Simulation summary

| Crystal | Symmetry | Method | Result |
|---|---|---|---|
| PbLaO | P4/nmm | DFT (r2SCAN) | magnetic moment 0.00 μ_B/atom |
| Mn$_{2}$CoB$_{2}$ | Cmmm | DFT (r2SCAN) | magnetic moment 1.39 μ_B/atom |
| Ba$_{2}$TiO$_{4}$ (10-1) | P2$_{1}$/c | r²SCAN+rVV10 | surface energy per unit area 0.84 J m-2 |
| La$_{3}$As$_{2}$Se | Immm | DFT (r2SCAN) | K$_{0}$ 71 GPa |
| MnFeB | Ima2 | DFT (r2SCAN) | ΔE for the lowest-energy site swap of two unlike atoms 0.00 eV |
| Zr$_{6}$RuO | P-1 | DFT (r2SCAN) | K$_{0}$ 129 GPa |
| LaC$_{2}$IO$_{6}$ (010) | C2/c | r²SCAN+rVV10 | surface energy per unit area 0.42 J m-2 |
| Cu$_{2}$HgGeSe$_{3}$S | Cm | DFT (r2SCAN) | V/N 22.4 Å³ per atom |